Calculated properties

hybrid DFT (HSE06) gives Al2Ga2As3Sb (P3m1) an elastic modulus C13 of 29.91 GPa, an elastic modulus C33 of 148.5 GPa, an elastic modulus C44 of 33.80 GPa, a Voigt-Reuss-Hill Poisson ratio ν_VRH of 0.247, a Vickers hardness HV from an empirical formula of 6.245 GPa and a longitudinal wave speed cL in a polycrystal of 5.174 km/s.

DFT-LDA gives AlAuGeSe4 (I-4) an elastic modulus C13 of 40.05 GPa, an elastic modulus C33 of 67.63 GPa, an elastic modulus C44 of 24.64 GPa, a Voigt-Reuss-Hill Poisson ratio ν_VRH of 0.319, a longitudinal wave speed cL in a polycrystal of 3.440 km/s and a polycrystalline shear wave velocity of 1.772 km/s.